First-principles data

- Fe2CuAl [F-43m, cubic]: r2SCAN formation energy from the elements -0.11 eV atom⁻¹
- Ca2ReH6 [Fm-3m]: r2SCAN formation energy from the elements -0.47 eV atom⁻¹
- MgCr2Se4 [Fd-3m, cubic]: r2SCAN formation energy from the elements -1.03 eV atom⁻¹
- ordered PbGe0.5Si0.5O3 [P-1, triclinic]: r2SCAN formation energy from the elements -1.92 eV atom⁻¹